{"formula": "SiH3(NMe2) adsorbed on bare AlN(10-10)", "case": "associative (non-dissociative) adsorption at 1.08 nm⁻²", "xc": "RPBE-D3//r2SCAN+rVV10", "remark": "not checked against measurements; at best metastable, as a reacted form is lower in r2SCAN+rVV10", "adsorption energy (negative if bound) [eV]": -2.00}
{"formula": "Mo(CO)₆ on dried a-SiO₂, free OH density 1.4 × 10¹⁴ cm⁻², with strained, exposed Si", "case": "associative (non-dissociative) adsorption at 0.69 nm⁻²", "xc": "ωB97M-V//r2SCAN+rVV10", "remark": "the same calculation in r2SCAN+rVV10 missed its lab check; one small patch, and a learned potential made the glass; the surface is metastable, as it has a lower form", "adsorption energy (negative if bound) [eV]": -0.71}
{"formula": "MeOH adsorbed on fluorinated rutile SnO2(110), with 4.7 terminal F and 4.7 bridging F per nm²", "case": "associative (non-dissociative) adsorption at 0.78 nm⁻²", "xc": "ωB97M-V//r2SCAN+rVV10", "remark": "not checked against measurements; depends on the slab's thickness", "adsorption energy (negative if bound) [eV]": -0.84}
{"formula": "MoCl₅ adsorbed on Co(0001) precovered with 1 ML H in fcc hollows", "case": "associative (non-dissociative) adsorption at 1.19 nm⁻²", "xc": "vdW-DF2", "remark": "not checked against measurements; partly dissociated, with a bond stretched by over 18%", "adsorption energy (negative if bound) [eV]": -0.29}
{"formula": "PtF₄ on the silicon-terminated PtSi(011) surface, Miller index referred to axes b < a < c", "xc": "RPBE//rev-vdW-DF2", "remark": "the same calculation in rev-vdW-DF2 missed its lab check", "adsorption energy E_ads (negative = bound) [eV]": -4.48, "ΔE_f (vs. Pt(s), HF(g), H₂(g)) [eV]": 0.93}
{"formula": "InMe3 adsorbed on TiN(111), with a full layer of NH in the places of the next N", "case": "associative (non-dissociative) adsorption at 1.08 nm⁻²", "xc": "RPA@PBEsol//r2SCAN+rVV10", "remark": "not checked against measurements; an idealized termination", "adsorption energy (negative if bound) [eV]": -0.54}
{"formula": "AlCl3 adsorbed on hydroxylated monoclinic ZrO2(-111), with 4.5 bridging OH per nm²", "case": "coverage 0.75 per nm², intact", "xc": "RPA@PBEsol//r2SCAN+rVV10", "remark": "not checked against measurements; counts from the monomer, though the vapour can be largely dimers; a bond of the surface opens", "adsorption energy (negative if bound) [eV]": -3.46}
{"formula": "CH₄ on clean Mo(110)", "case": "associative (non-dissociative) adsorption at 0.89 nm⁻²", "xc": "r2SCAN+rVV10", "remark": "this method missed its lab check", "adsorption energy (negative if bound) [eV]": -0.18}
{"formula": "SiMe4 adsorbed on Si(100)-(2×1), with one F on each dimer atom", "case": "coverage 0.85 per nm², intact", "xc": "HSE06-D3//r2SCAN+rVV10", "remark": "not checked against measurements", "adsorption energy (negative if bound) [eV]": -0.31}
{"formula": "CF3COOH adsorbed on bare cubic TaN(100), distorted", "case": "coverage 0.65 per nm², intact", "xc": "r2SCAN+rVV10", "remark": "this method missed its lab check; the thin slab distorts; the surface is metastable, as it has a lower form", "adsorption energy (negative if bound) [eV]": -2.66}
{"formula": "CuCl/θ-CuAl₂(001) (Al termination, Cl precoverage 8.2 nm⁻²)", "case": "slab area 1.46 × 10⁻¹⁴ cm² per cell", "xc": "optB88-vdW//rev-vdW-DF2", "remark": "the same calculation in rev-vdW-DF2 missed its lab check on clean surfaces; the surface itself rearranges; an adsorbed state may be short-lived; it may split as it lands", "adsorption energy E_ads (negative = bound) [eV]": -1.74, "adsorption energy difference from the bare surface (positive if weaker) [eV]": 1.60}
{"formula": "atomic H adsorbed on amorphous Si3N4 with 4.3 F and 4.3 NH per nm²", "case": "surface concentration 0.86E14 cm-2", "xc": "r2SCAN+rVV10", "remark": "not checked against measurements; one small patch, and a learned potential made the glass; the surface is metastable, as it has a lower form", "adsorption energy (negative if bound) [eV]": -0.76, "adsorption energy E_ads, with ½ E(H₂) as the adsorbate reference [eV]": 1.58}
{"formula": "NiCp2 adsorbed on fluorinated monoclinic HfO2(-111), with 18.3 F per nm²", "case": "associative (non-dissociative) adsorption at 0.76 nm⁻²", "xc": "ωB97M-V//r2SCAN+rVV10", "remark": "not checked against measurements; the surface is metastable, as it has a lower form; a bond of the surface opens", "adsorption energy (negative if bound) [eV]": -0.70}
{"formula": "HCl adsorbed on Si0.5Ge0.5(100)-(2×1), with one H on each dimer atom", "case": "coverage 0.82 per nm², intact", "xc": "r2SCAN+rVV10", "remark": "not checked against measurements; one random arrangement of the alloy", "adsorption energy (negative if bound) [eV]": -0.20}
{"formula": "Al/Rh-terminated RhAl(110) with adsorbed CH₃F", "xc": "r2SCAN+rVV10//rev-vdW-DF2", "remark": "the same calculation in rev-vdW-DF2 missed its lab check", "adsorption energy E_ads (negative = bound) [eV]": -0.30, "E_form (ref. CH₄(g), HF(g), H₂(g)) [eV]": 0.90}
{"formula": "enol form of acetylacetone adsorbed on the clean GaN(101̄0) surface", "case": "associative (non-dissociative) adsorption at 1.01 nm⁻²", "xc": "ωB97M-V//r2SCAN+rVV10", "remark": "not checked against measurements; at best metastable, as a reacted form is lower in r2SCAN+rVV10", "adsorption energy (negative if bound) [eV]": -2.76}
{"formula": "AlMe2Cl adsorbed on hydroxylated bixbyite In2O3(111), with 3.4 bridging OH per nm²", "case": "associative (non-dissociative) adsorption at 0.56 nm⁻²", "xc": "rev-vdW-DF2//r2SCAN+rVV10", "remark": "not checked against measurements; counts from the monomer, though the vapour can be largely dimers; at best metastable, as a reacted form is lower in r2SCAN+rVV10", "adsorption energy (negative if bound) [eV]": -2.28}
{"formula": "Al(NMe2)3 adsorbed on a free monolayer of MoS2", "case": "coverage 0.72 per nm², intact", "xc": "rev-vdW-DF2//r2SCAN+rVV10", "remark": "not checked against measurements; counts from the monomer, though the vapour can be largely dimers", "adsorption energy (negative if bound) [eV]": -0.76}
{"formula": "SiBr3Cl adsorbed on Si-terminated NbSi2(10-12)", "xc": "RPBE//rev-vdW-DF2", "remark": "the same calculation in rev-vdW-DF2 missed its lab check", "adsorption energy E_ads (negative = bound) [eV]": 0.26, "formation energy relative to HCl(g), SiH₄(g), HBr(g) and H₂(g) [eV]": -2.39}
{"formula": "Ru(acac)2(CO)2 adsorbed on Ru(0001) precovered with 15.7 Si per nm²", "case": "1.59 nm² cell, acac: acetylacetonate", "xc": "RPBE//rev-vdW-DF2", "remark": "the same calculation in rev-vdW-DF2 missed its lab check on clean surfaces; the search may have missed a lower arrangement of the layer", "adsorption energy E_ads (negative = bound) [eV]": 0.69}
{"formula": "SiI3OCH(CH3)2 adsorbed on Si-terminated C49-TiSi2(021) (axes a < c < b)", "xc": "optB88-vdW//rev-vdW-DF2", "remark": "the same calculation in rev-vdW-DF2 missed its lab check", "adsorption energy E_ads (negative = bound) [eV]": -0.92, "E_f vs. CH₄(g), H₂O(g), SiH₄(g), HI(g) and H₂(g) [eV]": -1.90}
{"formula": "HN(CH₃)₂ on Ni(111)", "xc": "RPBE//rev-vdW-DF2", "remark": "the same calculation in rev-vdW-DF2 missed its lab check", "adsorption energy E_ads (negative = bound) [eV]": -0.29, "E_form (ref. CH₄(g), NH₃(g), H₂(g)) [eV]": 1.90}
{"formula": "Cl2 adsorbed on hydroxylated anatase TiO2(001), with 4.7 terminal OH per nm²", "case": "coverage 0.78 per nm², intact", "xc": "HSE06-D3//r2SCAN+rVV10", "remark": "not checked against measurements; the real surface's reconstruction is left out", "adsorption energy (negative if bound) [eV]": -0.30}
{"formula": "SiH2(NHtBu)2 adsorbed on a free monolayer of h-BN", "case": "associative (non-dissociative) adsorption at 0.74 nm⁻²", "xc": "r2SCAN+rVV10", "remark": "not checked against measurements", "adsorption energy (negative if bound) [eV]": -0.62}